Li2ReS3 in R-3c, no. 167 by r2SCAN meta-GGA => mean atomic volume 14.7 Å^3/atom